Computed values

formula & symmetry & system & functional & remark & result \\
\hline
excess oxygen atom in a-Ta$_4$N$_5$ & - & strongest binding site in one cell, Ta neighbor distances 1.95/2.15/2.36 Å & DFT-r2SCAN & a most stable site has a host atom moved to another place, and a lower one may have been missed; a learned potential made the glass & O Bader charge -1.25 e; approximate partial volume of O 6.2 Å³; max. host atom displacement (N moves most) 2.80 Å \\
surface-hydroxylated (0001) α-Al$_2$O$_3$ (areal density of bridging OH = 15.3 nm⁻²) & - & O atom (in a molecule with no bond to the surface; bonded to H and O; accepting an H bond from O, donating an H bond to O) of intact adsorbed H2O2, surface coverage 0.73 nm⁻² & r2SCAN on r2SCAN+rVV10 geometries & less sure, as electrons probably drifted into a level that the hole pulls down & Bader charge of O with the core hole (hole charge included) -0.36 e; screening electrons gained by the adsorbate with the core hole (Bader count, which overstates charge transfer) 0.23 \\
clean h-La$_2$O$_3$(0001) surface & - & O atom (bonded to C, and to 2 La of the surface) of intact adsorbed HCOOH, surface coverage 0.83 nm⁻² & r2SCAN on r2SCAN+rVV10 geometries & at best metastable, as a reacted form is lower; a bond of the surface opens; a little less sure, as it converged slowly & Bader charge of O with the core hole (hole charge included) -0.76 e; screening electrons gained by the adsorbate with the core hole (Bader count, which overstates charge transfer) 0.31 \\
monoclinic ZrO$_2$ & #14 & complex formed by a N atom occupying an O lattice site and a C atom occupying an O lattice site (N$_{\mathrm{O}}$–C$_{\mathrm{O}}$), charge state +3, at the O site coordinated by 3 Zr at 2.05–2.16 Å & DFT-r2SCAN & - & Bader atomic charge at a single O site (distance to defect centre: 3.8 Å) -1.32 e; Bader atomic charge at a single O site (distance to defect centre: 4.0 Å) -1.33 e \\